r2SCAN+rVV10 with HSE06 band edges gives the Pt (001)/GeO$_2$ (110) (rutile type) interface a Φ$_{Bn}$ of 1.02 eV. r2SCAN+rVV10 with HSE06 band edges gives cubic NaCl (100) covered by cubic Fe (100) (remark: this method failed a lab check: a barrier's change between two metals on one substrate) a Φ$_{Bn}$ of 2.24 eV and a Φ$_{Bp}$ of 4.45 eV. r2SCAN+rVV10 with HSE06 band edges predicts that hexagonal AlN (0001)A covered by hexagonal Nb$_4$AlC$_3$ (0001) (remark: this method failed a lab check: a barrier's change between two metals on one substrate) has a Φ$_{Bn}$ of 2.52 eV and a Φ$_{Bp}$ of 3.12 eV. r2SCAN+rVV10 with HSE06 band edges predicts that cubic CdF$_2$ (111) covered by tetragonal TaAs (103) (remark: this method failed a lab check: a barrier's change between two metals on one substrate) has a Φ$_{Bn}$ of 0.302 eV and a Φ$_{Bp}$ of 4.92 eV. r2SCAN+rVV10 with HSE06 band edges gives rock-salt MgO (100) covered by bcc V (100) (remark: this method failed a lab check: a barrier's change between two metals on one substrate) a Φ$_{Bn}$ of 1.64 eV and a Φ$_{Bp}$ of 5.05 eV. r2SCAN+rVV10 with HSE06 band edges gives cubic BaF$_2$ (111) covered by hexagonal La (0001) (remark: this method failed a lab check: a barrier's change between two metals on one substrate) a Φ$_{Bn}$ of 1.52 eV and a Φ$_{Bp}$ of 7.31 eV. r2SCAN+rVV10 with HSE06 band edges predicts that zircon-type TaBO$_4$ (100) covered by α-Pt$_2$Si (112) (remark: this method failed a lab check: a barrier's change between two metals on one substrate) has a Φ$_{Bn}$ of 1.41 eV and a Φ$_{Bp}$ of 3.88 eV. r2SCAN+rVV10 with HSE06 band edges predicts that P21/c MoO2(010) on Pcca BiGaO3(010) (remark: this method failed a lab check: a barrier's change between two metals on one substrate) has a Φ$_{Bn}$ of 2.26 eV and a Φ$_{Bp}$ of 0.680 eV. r2SCAN+rVV10 with HSE06 band edges gives rock-salt MgO (100) covered by tetragonal Ti$_2$N (110) (remark: this method failed a lab check: a barrier's change between two metals on one substrate) a Φ$_{Bn}$ of 1.57 eV and a Φ$_{Bp}$ of 5.12 eV. r2SCAN+rVV10 with HSE06 band edges predicts that the Cr (110)/orthorhombic perovskite-structured YAlO$_3$ (001) interface has a Φ$_{Bn}$ of 2.84 eV. r2SCAN+rVV10 with HSE06 band edges gives monoclinic Bi$_2$Se$_3$O$_{10}$ (110) covered by cubic YZn (110) (remark: this method failed a lab check: a barrier's change between two metals on one substrate) a Φ$_{Bn}$ of 0.429 eV and a Φ$_{Bp}$ of 4.26 eV. r2SCAN with HSE06 band edges predicts that Na/InGaAs$_2$ (001) (remark: this method failed a lab check: a barrier's change between two contacts on one III–V crystal; this method failed a lab check: a barrier's change between two nitrides or other such compounds on Si or Ge) has a Φ$_{Bn}$ of -0.216 eV and a Φ$_{Bp}$ of 0.734 eV.